Calculated properties

detailed balance with unit sticking on rev-vdW-DF2 run on Mo(111) with adsorbed MoOF2 (remark: this method missed its lab check on binding energies) finished: log10 of the rate constant for desorption in s⁻¹ at 200 °C = -44.5, log10 of the rate constant for desorption in s⁻¹ at 300 °C = -33.5, log10 of the rate constant for desorption in s⁻¹ at 400 °C = -25.7
r2SCAN meta-GGA run on elemental ruthenium (P63/mmc, no. 194), cleavage along a (0001) plane decorated with F interstitials, F coverage 3.95 atoms nm⁻² or 1 per 4 primitive 1×1 cells, no net cell charge, cleavage through a 2.13 Å interlayer gap (remark: not checked against measurements) finished: change in relaxed ideal work of fracture per F atom (energy at the new surface minus that in the bulk, negative if embrittling) = -5.88 eV, relative change in relaxed work of separation with respect to the pure crystal = -64.8 %, relaxed work of separation W_sep (both surfaces combined) = 2.02 J/m²
r2SCAN on HSE06 geometries run on monoclinic hafnium(IV) oxide (P21/c, no. 14), Al-N pair (Al_Hf–N_O), charge +1, spin 1/2, on the O site with 3 Hf at a mean 2.08 Å, about C1 symmetry, nucleus: O with 3 Hf at 2.05 to 2.13 Å, 2.64 Å from the atom with the most spin (remark: this charge is never the stable one; the sign means little, as η is near 1) finished: electric quadrupole interaction constant eQV_zz/h of O-17 = -0.74 MHz
r2SCAN meta-GGA run on amorphous InGaZnO4 generated with a cooling rate of 270 K/ps, Ga atom (bonded to 4 O; 3.65 Å from the defect) at interstitial H (charge +1; as a hydroxyl; nearest metals Ga at 2.3 Å, Zn at 2.5 Å, Zn at 2.7 Å, In at 2.8 Å and In at 3.5 Å) (remark: not checked against measurements; a learned potential made the glass; includes a lasting rearrangement of the glass; without the cell's charged background, about 0.2 eV higher per unit of positive charge; with the core hole its sign may differ) finished: Ga 1s BE shift (initial state only) vs. mean Ga BE of the defect-free film = -0.08 eV, initial-state chemical shift of the Ga 1s XPS binding energy from the same atom's defect-free value = -0.05 eV
r2SCAN+rVV10 run on 2×1-reconstructed silicon (100) surface with each dimer capped by one NH2 and one H, every NH2 at the same end along the row, reaction N-H* + Si2Cl6 → N-Si(SiCl3)Cl2* + HCl (first ligand exchange; SiCl3 = trichlorosilyl), calculated in a cell of 1.18 square nanometers (remark: its k-points omit Γ, so the gap may be too wide) finished: E_LUMO − E_vac of the slab after reaction, with any gaseous byproduct removed = -3.43 eV
r2SCAN+rVV10 run on lone N2 molecule on a substrate-free, pristine SiO2 sheet with the hexagonal bilayer structure, at the maximum of the minimum-energy path through the sheet finished: center-of-mass height h_COM measured from the sheet midplane = 1.99 Å, acute angle between the molecule's axis and the sheet's normal = 0 degrees, Bader charge of the molecule = -0.02 e, shortest N(molecule)–O(sheet) distance = 2.72 Å, shortest N(molecule)–Si(sheet) distance = 3.07 Å, N-N bond length in the molecule = 1.099 Å
rev-vdW-DF2 run on substitutional P on the Se site of freestanding single-layer Janus MoSSe (2H phase) (remark: not checked against measurements) finished: formation energy when neutral (from black P and solid Se) = 1.44 eV
r2SCAN-D4/SMD//B3LYP-D4 run on HF2⁻-mediated Hf–O bond scission in the HfO2 model cluster Hf(OH)3-OHf(OH)3 in water, no further explicit waters, etchant at 1 mol/L, a path on which the metal first binds the new group (remark: this method missed its lab check; a structure keeps a stray imaginary mode; includes the metal's uptake of water; the metal may hold too few waters; with so few waters the separated reactants lie too high, so the etchant seems too reactive; forms with a further bridge, which can be much lower, were left out) finished: Gibbs free energy at 25 °C of the 3rd intermediate (bond uncleaved, newly coordinated non-aqua ligand on the metal) minus that of the isolated reactants = -114.3 kJ mol⁻¹
rev-vdW-DF2 run on C substitutional at the S site of freestanding single-layer 1T-PtS2 (remark: such values missed their lab check) finished: ε(+/0) − E_v = -0.24 eV, E_c − ε(+/0) = 2.00 eV, absolute (+1/0) transition level (vacuum level = 0) = -6.80 eV, ε(0/-) − E_v = 1.93 eV, E_c − ε(0/-) = -0.17 eV, absolute (0/-1) transition level (vacuum level = 0) = -4.64 eV
harmonic transition-state theory on r2SCAN+rVV10//rev-vdW-DF2 run on reaction Zr(Cp)* → Zr* + (Cp)* on Si-terminated ZrSi2(021) (axes c < a < b) (remark: the same calculation in rev-vdW-DF2 missed its lab check on barriers; the saddle has no imaginary mode on a rigid slab; the surface itself rearranges; DFT didn't follow the whole path) finished: log10 of the rate constant of the forward reaction in s⁻¹ at 200 °C = -21.2, log10 of the rate constant of the forward reaction in s⁻¹ at 300 °C = -15.4, log10 of the rate constant of the forward reaction in s⁻¹ at 400 °C = -11.3, log10 of the reverse rate constant in s⁻¹ at 300 °C, per site at unit coverages = 1.9
DD-PBE0 on HSE06 geometries run on beta-Si3N4 (P63/m), C on Si's site next to P on Si's site, charge 0, spin 1/2, about C1 symmetry finished: sum of C atomic spin populations = 0.65 electrons, sum of N atomic spin populations = 0.20 electrons, sum of P atomic spin populations = 0.01 electrons, sum of Si atomic spin populations = 0.14 electrons
HSE06 (relaxed in HSE06) run on interstitial F in amorphous Ga2O3, at a site where it rests at charge -1 as a fluoride ion, with F bonded to Ga at 1.97 Å, Ga at 2.26 Å, Ga at 2.32 Å, Fermi level at the conduction band minimum, against ½F2 (remark: a learned potential made the glass; not checked against measurements; one site in one model) finished: ΔE_f (charge -1) = -3.33 eV
r2SCAN meta-GGA run on hydrogen-occupied oxygen vacancy (one H) in a-In-Ga-Zn-O, metal atomic ratio In:Ga:Zn = 1:2:1, one H–Zn bond (1.71 Å) and one H–In bond (1.98 Å), first O neighbour of H at 2.72 Å, defect in the 0 charge state (remark: a learned potential made the glass) finished: Bader charge of H = -0.42 e
transition-state theory on r2SCAN+rVV10 run on a-Al2O3 with a surface OH coverage of 7.2 per nm², reaction O-H* + MoO2Br2 → O-MoO2Br* + HBr at a full inhibitor layer of acetylacetone (enol) (bound by Hacac + OH* → C5H7O2* + H2O; 3.6 per nm²), less one molecule per cell,, 10 Pa gas pressure, 1.11 nm² cell (remark: not checked against measurements; an unconfirmed saddle; one patch of a glass that a learned potential made; the slab has a lower form; with estimated vibrations) finished: Arrhenius activation energy of the reaction from the adsorbed state at 400 °C = 0.45 eV, log10 of the frequency factor for reaction of the adsorbed molecule in s⁻¹ at 400 °C = 13.2, log10(k/s⁻¹) from the adsorbed state at 400 °C = 9.9, log10 of the reverse rate constant in s⁻¹ at 400 °C = 11.8, log10 γ (γ = reaction probability per collision) at 400 °C = -0.3
HSE06 (partly with r2SCAN force constants) + T-matrix and Boltzmann transport run on zinc-blende aluminum monophosphide, C replacing Al, net charge +1 per defect, number density 1 x 10^20/cm^3, scattering by free charge carriers excluded (remark: the same calculation in r2SCAN missed its lab check on dopants that give free carriers; the defect's scattering is probably a little low) finished: lattice thermal conductivity κ_L at 300 K for a boundary mean free path of 20 nm = 10.6 W m-1 K-1, lattice thermal conductivity κ_L at 300 K for a boundary mean free path of 100 nm = 21.9 W m-1 K-1, lattice thermal conductivity κ_L at 300 K for a boundary mean free path of 1000 nm = 41.3 W m-1 K-1
LDA + Kubo-Greenwood on PBEsol geometries run on Al2Y (Fd-3m, no. 227), disorder due to antisite defects, long-range order parameter S = 0.76, with 1 fully ordered and 0 fully disordered, static lattice, directionally averaged (remark: not checked against measurements) finished: residual (zero-temperature) resistivity = 144 μΩ·cm